The reaction [C4H9O3P]H* + Ru(EtCp)(dmpd) → [C4H9O3P]Ru(EtCp)* + Hdmpd (Ru(EtCp)(dmpd) = (2,4-dimethylpentadienyl)(ethylcyclopentadienyl)ruthenium) at a full inhibitor layer of butylphosphonic acid (bound by BuPO3H2 + OH* → PC4H10O3* + H2O; 3.4 per nm²) on amorphous SiO2 with 4.1 OH per 100 Å² of surface (1.45 nm² cell, gas at 10 Pa) was studied in transition-state theory on r2SCAN+rVV10 (remark: not checked against measurements; a higher saddle may lie on the way; an unconfirmed saddle; one patch of a glass that a learned potential made; the separated products may be too high; the slab has a lower form; with estimated vibrations), where its log10 of the site-normalized net reaction rate in s⁻¹ at 250 °C, with competing channels neglected equals -9.3 and its log10 of the site-normalized net reaction rate in s⁻¹ at 350 °C, with competing channels neglected equals -7.9.

The reaction C6H13S* → C6H13* + S* at a full inhibitor layer of hexanethiol (bound by HexSH → C6H13S* + ½ H2; 5.7 per nm²) on clean (0001) surface of ruthenium (1.57 nm² cell) was studied in transition-state theory on rev-vdW-DF2//r2SCAN+rVV10 (remark: r2SCAN+rVV10 missed its lab check on layers' densities and losses; the loss may only thin the layer; the product can fall back, so it assumes a further step that takes 1 s; the products may lie far above their lowest places; with estimated vibrations), where its log10 of the site-normalized net reaction rate in s⁻¹ at 150 °C, with competing channels neglected equals -3.7, its log10 of the site-normalized net reaction rate in s⁻¹ at 250 °C, with competing channels neglected equals -3.0 and its log10 of the site-normalized net reaction rate in s⁻¹ at 350 °C, with competing channels neglected equals -2.6.